Calculated properties

We ran rVV10+SOC on VZnSe2 (P-4m2, no. 115) and found that its average DOS within approximately ±0.4 eV of the Fermi level is 0.653 states/eV per atom, its largest single-site spin moment (m_max) is 2.402 μB and its largest single-atom μ_orb (magnitude) is 0.018 μB. We ran PBEsol on Al5NP3Sb (Cm, no. 8) and found that its average DOS within approximately ±0.4 eV of the Fermi level is 0.099 states/eV per atom and its frequency of the highest optical mode at Γ in the computed cell is 654.6 cm^-1. When W2MnCo3Ga2 (I4mm, no. 107) is calculated with PBEsol, the average DOS within approximately ±0.4 eV of the Fermi level is 0.731 states/eV per atom, the spin polarization ratio near the Fermi energy is -16.69 %, the Voigt–Reuss–Hill shear modulus is 105.4 GPa, the E_Hill is 275.1 GPa, the frequency of the highest optical mode at Γ in the computed cell is 289.3 cm^-1 and the largest single-site spin moment (m_max) is 1.409 μB. When TiPdGe (Pnma) is calculated with LDA, the average DOS within approximately ±0.4 eV of the Fermi level is 0.450 states/eV per atom. When Cu3SbTe2S2 (Cmm2, no. 35) is calculated with HSE06, the average DOS within approximately ±0.4 eV of the Fermi level is 0.190 states/eV per atom and the formation energy referenced to the P-43m phases of Cu3SbS4 and Cu3SbTe4 is 47.24 meV atom⁻¹. When Ca4Zn (I4/mmm, no. 139) is calculated with r2SCAN+SOC, the average DOS within approximately ±0.4 eV of the Fermi level is 0.921 states/eV per atom. We ran HISS on La2Fe2Al2C (C2/m, no. 12) and found that its average DOS within approximately ±0.4 eV of the Fermi level is 0.285 states/eV per atom. We ran LDA on Ta4Se3S5 (P3m1, no. 156) and found that its average DOS within approximately ±0.4 eV of the Fermi level is 0.487 states/eV per atom.